Simulation summary

| Formula | Space group | Functional | Formation energy from the elements [eV atom⁻¹] | observed |
|---|---|---|---|---|
| VTl3S4 | I-43m, #217 | revTPSS | -0.6 | - |
| monazite-type CrSrO4 | - | PBE | -2.4 | formation enthalpy = -1435 kJ/mol (monoclinic) |